Simulation summary

the aqueous conversion of [Zr(C7H5O3)(OH)3(H2O)2] (octahedral, singlet, ligand bound by 1 carboxyl O, protonated at phenolic O) to [Zr(C7H5O3)(OH)3(H2O)3] (capped octahedral, singlet, ligand bound by 1 carboxyl O, protonated at phenolic O) (balanced by liquid water; ligand, in any protonation state: salicylate) was studied in ωB97M-V/SMD//B3LYP-D4 with 12 explicit outer waters and a learned potential's vibrations (remark: not checked against measurements; unsure by about 10 kJ/mol), where its standard free energy change ΔG° at 25 °C equals 36.0 kJ/mol. barium fluoride (BaF₂) (space group Fm-3m) (fluorite, sheared on the (001) plane in the [100] direction, all other stresses relaxed to zero) was studied in DFT-PBEsol, where its true shear stress at a shear strain of 1.4% equals 0.37 GPa, its true shear stress at a shear strain of 3.5% equals 0.91 GPa, its true shear stress at a shear strain of 7% equals 1.81 GPa, its true shear stress at a shear strain of 10.5% equals 2.73 GPa, its true shear stress at a shear strain of 14% equals 3.62 GPa and its true shear stress at a shear strain of 17.5% equals 4.50 GPa. Within binary-encounter-Bethe (BEB) theory on G0W0 levels//ωB97X-D3(BJ), gaseous PCl (name: phosphorus monochloride) (remark: this method missed its lab check) is found to have a total electron ionization (EI) cross-section maximum of 7.22 Å². Within HSE06-D3(BJ)//r2SCAN+rVV10, the reaction AsH3(g) + CH3* → AsH2* + CH4(g) (exchange with a surface group; the molecule's H atom bonds to the surface group's C atom, and the rest of the molecule stays on the surface) at a surface Ga atom on otherwise clean GaP(110) (a neighbouring P bears H, 1.25 nm² cell) (remark: its k-points omit Γ, so the gap may be too wide) is found to have an E_LUMO of the reacted slab vs. vacuum (any gas-phase product removed) of -3.64 eV. Within r2SCAN+rVV10, NO adsorbed on Si₀.₅Ge₀.₅(100) with OH on the Si and H on the Ge of each dimer, on alternate sides of the row (coverage 0.82 per nm², reacted: its N on 1 Ge and 1 Si, inserted into a surface bond, and in the surface 1 Ge-Si bond opened) (remark: not checked against measurements; one random arrangement of the alloy; other products may be lower) is found to have a reactive adsorption energy from the gas (negative if exothermic) of -1.52 eV. Within harmonic transition-state theory on optB88-vdW//rev-vdW-DF2, CHCN* → CH* + CN* on Hf/N-terminated HfN(100) (remark: the same calculation in rev-vdW-DF2 missed its lab check on barriers; the barrier may be too low, as DFT didn't follow the whole path) is found to have a log10 of the rate constant of the forward reaction in s⁻¹ at 200 °C of -12.4, a log10 of the rate constant of the forward reaction in s⁻¹ at 300 °C of -7.9, a log10 of the rate constant of the forward reaction in s⁻¹ at 400 °C of -4.8 and a common logarithm of the rate constant of the back reaction in s⁻¹ per site, at 300 °C and unit coverages of 3.3. A rhenium-on-tungsten substitution (ReW) in tungsten carbide (WC) (space group P-6m2) was studied in optB86b-vdW on r2SCAN geometries (remark: not checked against measurements), where its defect formation energy of dissolved Re, chemical potentials fixed by bulk Re and bulk W equals 0.18 eV. gaseous nacnac (name: the neutral radical of the N,N'-dimethyl-2,4-pentanediiminato ligand) was studied in binary-encounter-Bethe (BEB) theory on G0W0 levels//ωB97X-D3(BJ) (remark: not checked against measurements), where its 8 eV total electron ionisation (EI) cross-section equals 0.000262 Å², its 10 eV total electron ionisation (EI) cross-section equals 0.332 Å², its 12 eV total electron ionisation (EI) cross-section equals 1.24 Å², its 15 eV total electron ionisation (EI) cross-section equals 3.27 Å², its 20 eV total electron ionisation (EI) cross-section equals 8.40 Å² and its 30 eV total electron ionisation (EI) cross-section equals 15.9 Å².